- zirconium titanium nitride (ZrTiN) (Pmmn, no. 59), (010) slab, thickness t = 10.3 Å: r²SCAN+SOC DOS within ~0.2 eV of E_F 0.702 states/eV per atom
- IrPt (R-3m), (10-11) surface, 9.5 Å film: r²SCAN DOS within ~0.2 eV of E_F 1.350 states/eV per atom
- Ni2AuCuSn4 intermetallic (P-3m1, no. 164), (10-10) slab, thickness t = 3.5 Å: AM05 DOS within ~0.2 eV of E_F 0.638 states/eV per atom
- Pd4As (P-421c): OFR2 DOS within ~0.2 eV of E_F 0.589 states/eV per atom
- iron silicide (FeSi) (Pm-3m, no. 221), (110) slab, thickness t = 13.5 Å: DFT-LDA DOS within ~0.2 eV of E_F 0.393 states/eV per atom
- Zr2Zn3 (Cmcm), (001) surface, 6.3 Å film: GGA-PBEsol DOS within ~0.2 eV of E_F 1.050 states/eV per atom
- Pd3AsSe (C2/m, no. 12), (001) slab, thickness t = 6.4 Å: r²SCAN DOS within ~0.2 eV of E_F 0.642 states/eV per atom
- NbW4Mo intermetallic (P3m1, no. 156), (11-20) slab, thickness t = 6.7 Å: MS-B86bl (remark: doubtful) DOS within ~0.2 eV of E_F 0.859 states/eV per atom